compound; space group; case; method; result
tetragonal Ruddlesden-Popper Sr3Hf2O7; I4/mmm; +1.6% biaxial strain in the (001) plane; PW91; average electron effective mass 0.51 m_0
MgZnSSe; Pmm2, #25; ε_[001] = +2%, uniaxial; r2SCANh; calculated Eg 3.10 eV